crystal  symmetry  case  functional  result
TiHfSrBaO6  No. 47  biaxial ε∥ = +2%, (100) plane  DFT-r2SCAN  E(ε) − E(0) 12.04 meV atom⁻¹; avg. in-plane stress (+ = tension) 6.961 GPa
PbSc2S4  No. 62  uniaxial strain ∥ [001]: +3%  DFT-PBE  E(ε) − E(0) 5.100 meV atom⁻¹; σ (uniaxial, tension positive) 2.552 GPa